[HSE06 at r2SCAN's lattice] zinc-blende GaAs in F-43m, B substitutional on Ga next to antisite As on the Ga sublattice, Cs geometry, charge q = +1: ⟨d(B–As)⟩ (defect B, 4 neighbors, 64-site cell, 1 k-point) = 2.151 angstrom